Computed values

At the DFT-r2SCAN level, Bi1 Cl3 Lu2 O3 (P21/m) shows an electronic contribution to the dielectric constant from r2SCAN of 3.63.